Calculated properties

According to LAK on r²SCAN geometries, an O atom (bonded to 4 In at 2.15 to 2.22 Å) in amorphous oxide of In and Ga in the atomic ratio 3:1 (defect-free quenched configuration #5) (remark: such values missed their lab check; a learned potential made the glass) has a C_Q(¹⁷O) of -1.77 MHz.
At the LAK on r²SCAN geometries level, an O atom (bonded to 2 In and 2 Zn; 3.81 Å from the defect) at interstitial H (charge +1; as a hydroxyl; nearest metals Zn at 2.4 Å, Zn at 2.4 Å, Zn at 2.6 Å, In at 2.6 Å and In at 2.9 Å) in amorphous oxide of In and Zn in the atomic ratio 1:3 (remark: such values missed their lab check; a learned potential made the glass; the sign means little, as η is near 1) shows a C_Q(¹⁷O) of -1.78 MHz.
At the r²SCAN level, an O atom (bonded to 4 In and 1 Zn; 2.60 Å from the defect) at an O vacancy holding one H (charge -1; as H on metal; the missing O was bonded to 2 In and 2 Zn; nearest metals Zn at 1.7 Å, Zn at 1.9 Å, In at 2.4 Å, Zn at 2.5 Å and Ga at 3.2 Å) in a-In–Ga–Zn–O with cation ratio In:Ga:Zn = 3:1:1 (remark: such values missed their lab check; a learned potential made the glass; it may ionize in a larger cell; metals trap two of the electrons, and in HSE06 such forms are almost never as stable as charge +1; includes a lasting rearrangement of the glass) shows a C_Q(¹⁷O) of -3.19 MHz and a quadrupolar asymmetry of 0.22.
According to HSE06 on r²SCAN geometries, an O atom (bonded to 1 In and 2 Ga; 2.93 Å from the defect) at an O vacancy with one H 2.5 Å away (charge -1; as H on metal; the missing O was bonded to 1 In and 2 Zn; the metals nearest to the vacant site are Zn at 1.2 Å, In at 1.9 Å, Zn at 2.8 Å, Ga at 3.1 Å and Ga at 3.4 Å) in amorphous InGaZnO4 of low density (5.24 g/cm³) (remark: such values missed their lab check; a learned potential made the glass; metals trap two of the electrons, and in HSE06 such forms are almost never as stable as charge +1) has a C_Q(¹⁷O) of 4.79 MHz.
According to r²SCAN with semicore states, an O atom (bonded to 2 In and 2 Zn at 1.97 to 2.32 Å) in amorphous oxide of In and Zn in the atomic ratio 1:1 (defect-free quenched configuration #5) (remark: such values missed their lab check; a learned potential made the glass) has a C_Q(¹⁷O) of 2.80 MHz.
According to r²SCAN, an O atom (bonded to 4 In; 2.76 Å from the defect) at an O vacancy (charge +2; the missing O was bonded to 3 In; nearest metals In at 2.3 Å, In at 2.5 Å, In at 2.8 Å, In at 3.0 Å and In at 3.1 Å) in amorphous In-Ga-Zn oxide (In:Ga:Zn = 4:1:1) (remark: such values missed their lab check; a learned potential made the glass) has a C_Q(¹⁷O) of 3.06 MHz and a quadrupolar asymmetry of 0.56.
According to r²SCAN with semicore states, an O atom (bonded to 2 Ga and 1 Zn at 1.81 to 1.89 Å) in amorphous Ga-Zn oxide (Ga:Zn = 1:2) (defect-free, quenched sample 7) (remark: such values missed their lab check; a learned potential made the glass) has a C_Q(¹⁷O) of 5.09 MHz.
At the HSE06 on r²SCAN geometries level, an O atom (bonded to 1 In, 1 Ga and 2 Zn; 2.51 Å from the defect) at an O vacancy (charge +2; the missing O was bonded to 2 Ga and 1 Zn; nearest metals Ga at 1.9 Å, Zn at 2.1 Å, Ga at 2.6 Å, Ga at 3.2 Å and Zn at 3.3 Å) in a-In–Ga–Zn–O with cation ratio In:Ga:Zn = 1:3:2 (remark: such values missed their lab check; a learned potential made the glass) shows a C_Q(¹⁷O) of -2.34 MHz.